Crystal  Functional  Minimum adsorbate–surface N–Ir distance [Å]  Minimum adsorbate–surface C–Ir distance [Å]  d_max(N-C) within the adsorbate [Å]  C–C bond length in the adsorbate [Å]
NCCN adsorbed on the Ir(211) surface  rev-vdW-DF2  2.03  2.12  1.44  1.42